crystal	symmetry	case	functional	ΔV/V [%]
intermetallic AgCu2Al	R-3m, no. 166	pressurized to 16 GPa	GGA-PBE	-9.683
strontium hafnium tin oxide Sr2HfSnO6	P4/mmm, no. 123	pressurized to 2.5 GPa	GGA-PBEsol	-1.438
Si5C3	R3m, no. 160	pressurized to 2 GPa	PBE+D3(BJ)	-1.510
molybdenum rhenium selenide MoReSe4	P-6m2, no. 187	pressurized to 3 GPa	rev-vdW-DF2	-5.750
TaSbO5	I4mm, no. 107	pressurized to 5 GPa	GGA-PBEsol	-3.897
TeSO6	R-3, no. 148	pressurized to 3 GPa	GGA-PBEsol	-2.141
copper gallium oxide CuGaO2	I4mm, no. 107	pressurized to 16 GPa	r2SCAN+D3(BJ)	-17.72
NaPSeTe	P3m1, no. 156	pressurized to 3 GPa	GGA-PBEsol	-8.324
AlB3N3P	P3m1	at 1 GPa	PBE+D3(BJ)	-0.605
ZnPbS2	P4mm	at 1 GPa	rev-vdW-DF2	-2.683
PbSiCSn	P3m1, no. 156	pressurized to 3 GPa	rev-vdW-DF2	-4.791
scandium zinc silicide Sc2ZnSi	P4/mmm, no. 123	pressurized to 4.5 GPa	GGA-PBEsol	-4.540